Calculated properties

formula & symmetry & system & theory & work function [eV] \\
\hline
Al$_{3}$RhLa$_{3}$Ge$_{2}$(10$\bar{1}$0) & No. 189 & 6.2 Å thick film & PBEsol & 3.02 \\